Calculated properties

amorphous SiO2 with 4.1 OH per nm², reaction O-[C5H15N2Si]* + Hf(NMe2)4 → O-Hf(NMe2)3* + [C5H15N2Si]NMe2 (Hf(NMe2)4 = tetrakis(dimethylamido)hafnium) at a full inhibitor layer of tris(dimethylamino)(methyl)silane (bound by SiMe(NMe2)3 + H* → SiC5H15N2* + C2H7N; 1.4 per nm²), 1.45 nm² cell | ωB97M-V//r2SCAN+rVV10 (remark: not checked against measurements; from a constrained structure, not a true saddle; one patch of a glass that a learned potential made; the slab has a lower form; the true top may be higher) | transition-state energy relative to the separated reactants: 0.32 eV | activation energy from the adsorbed state: 1.36 eV
amorphous Si₃N₄ with 4.3×10¹⁴ cm⁻² NH₂ and 4.3×10¹⁴ cm⁻² NH, reaction [C5HF6O2]* + HfCp(NMe2)3 → NMe2* + [C5HF6O2]Hf(C5H5)(NMe2)2 (HfCp(NMe2)3 = (cyclopentadienyl)tris(dimethylamido)hafnium) at a full inhibitor layer of hexafluoroacetylacetone (enol) (bound by Hhfac + NH2* → C5HO2F6* + NH3; 1.7 per nm²), lateral cell area: 1.16 nm² | r2SCAN+rVV10 (remark: not checked against measurements; a higher saddle may lie on the way; its edge-sharing tetrahedra may be unusually reactive; one patch of a glass that a learned potential made; the slab has a lower form) | transition-state energy relative to the separated reactants: 2.32 eV | activation energy from the adsorbed state: 3.04 eV
bare W(110), reaction [S]* + Ru(EtCp)2 → EtCp* + [S]Ru(EtCp)* (Ru(EtCp)2 = bis(ethylcyclopentadienyl)ruthenium) at a full inhibitor layer of butanethiol (bound by BuSH → C4H9* + S* + ½ H2; 2.7 per nm²), 1.48 nm² cell | rev-vdW-DF2//r2SCAN+rVV10 (remark: not checked against measurements; an unconfirmed saddle) | transition-state energy relative to the separated reactants: 2.32 eV | activation energy from the adsorbed state: 3.14 eV
amorphous Al2O3 with 7.2 OH per nm², reaction O-H* + MoCl5 → O-MoCl4* + HCl at a full inhibitor layer of isopropanol (bound by iPrOH + OH* → C3H7O* + H2O; 3.6 per nm²), less one molecule per cell,, 1.11 nm² cell | HSE06-D3(BJ)//r2SCAN+rVV10 (remark: not checked against measurements; one patch of a glass that a learned potential made; the slab has a lower form) | transition-state energy relative to the separated reactants: -0.30 eV | activation energy from the adsorbed state: 0.71 eV | shift of the transition-state energy by the inhibitor, inhibited less uninhibited surface, each at its best site: 1.15 eV | energy change of reaction from isolated reactants to adsorbed products: -1.25 eV | net reaction energy with reactants and products at infinite separation: -1.04 eV
Ru (0001), bare, reaction [C4H9S]* + MoCl5 → Cl* + [C4H9S]MoCl4 at a full inhibitor layer of butanethiol (bound by BuSH → C4H9S* + ½ H2; 5.7 per nm²), lateral cell area: 1.57 nm² | optB88-vdW//r2SCAN+rVV10 (remark: not checked against measurements; the top may be a constrained point on the way into the layer) | transition-state energy relative to the separated reactants: 0.89 eV
non-crystalline HfO₂ with 6.7 surface OH groups per square nanometer, reaction O-[C3H9Si]* + HfCp(NMe2)3 → O-Hf(C5H5)(NMe2)2* + [C3H9Si]NMe2 (HfCp(NMe2)3 = (cyclopentadienyl)tris(dimethylamido)hafnium) at a full inhibitor layer of (dimethylamino)trimethylsilane (bound by SiMe3(NMe2) + H* → SiC3H9* + C2H7N; 2.5 per nm²), lateral cell area: 1.19 nm² | HSE06-D3(BJ)//r2SCAN+rVV10 (remark: not checked against measurements; a higher saddle may lie on the way; from a constrained structure, not a true saddle; one patch of a glass that a learned potential made; the true top may be higher) | transition-state energy relative to the separated reactants: 1.70 eV | activation energy from the adsorbed state: 2.65 eV